| Crystal | Symmetry | Case | Functional | Remark | Bulk elastic modulus [GPa] | measured |
|---|---|---|---|---|---|---|
| Zr3TaC4 (zirconium tantalum carbide) | Pm-3m, #221 | - | DFT (PBEsol) | - | 263 | - |
| NbC | P63/mmc | - | HISS | - | 346 | NbC (Fm-3m): bulk modulus = 307 GPa (initial value from lattice parameter compression, shock-based marker pressure scale, high-pressure X-ray diffraction) |
| Mg4SeSTe2 | Aem2, #39 | - | DFT (PBEsol) | - | 44 | - |
| Ti4AuAsN2 | P-6m2, #187 | - | MACE-MPA-0 (machine-learned potential) | - | 168 | - |
| intermetallic Ba5Ga6 | P-6m2, #187 | at the lattice parameters of Ba5Al6 | r2SCAN meta-GGA | - | 23 | - |
| BSiPN4 | R3 | - | PET-OMat-S (machine-learned potential) | - | 205 | - |
| MnPtGa2 | P4/mmm | - | DFT (PBEsol) | not the ground state | 156 | - |
| MgZr4N5 (magnesium zirconium nitride) | I4/m, #87 | - | PET-OMat-S (machine-learned potential) | - | 221 | - |